surface of amorphous Al₂O₃, initially clean, on which O atoms at an areal density of 0.9 nm⁻² have each been replaced with 2 Br, 1.11 nm² supercell
functional: r2SCAN+rVV10
remark: a rebuilt layer, which a real surface needn't reach; from a provisional projection; one patch of a glass that a learned potential made
arithmetic mean of the Br-Al ICOHP over added Br atoms bonded to 1 Al: -7.31 eV
mean Br-Al bond order (ICOBI) for added Br bonded to 1 Al: 0.98